Computed values

When InGa3S4 (Cm) is calculated with PET-OMat-S+D3(BJ) (machine-learned potential), the V/N is 22 Å3/atom.
We ran DFT-PBEsol on an arsenic substitutional on bismuth in Na2InBiI6 (R3) (on 1 of 4 sublattice sites) and found that its ΔE_sub is 1.2 eV.